crystal  symmetry  system  method  remark  surface energy [J/m2]
Y2Ag2Sn(100) surface  P4/mbm  15.2 Å thick film  HSE06 hybrid DFT  doubtful: it includes the strain energy of another functional's geometry  1.03
Ba4AsBr5(100) surface  Immm  4.9 Å thick film  vdW-DF3-opt1  doubtful: it includes the strain energy of another functional's geometry  0.41
MgAg2GeS4(100) surface  I-4  14.1 Å thick film  r2SCAN meta-GGA  -  0.63
TiNb  Pm-3m  (110) surface, 13.7 Å film  r2SCAN meta-GGA  -  1.96
Mn6Ge2P  P-62m  (10-10) surface, 21.9 Å film  DFT (PBEsol)  -  2.29
InGa3BP5(11-20) surface  R3m  5.7 Å thick film  r2SCAN meta-GGA  doubtful: the cells may differ in a second way, such as a distortion that only some of them made, so their differences needn't come from the stated change  0.66
Ta8Ru(100) surface  I4/mmm  9.7 Å thick film  HSE06 hybrid DFT  doubtful: it includes the strain energy of another functional's geometry  3.08
CdSnWO6(100) surface  P42nm  9.7 Å thick film  PET-OMAD-S (machine-learned potential)  -  0.88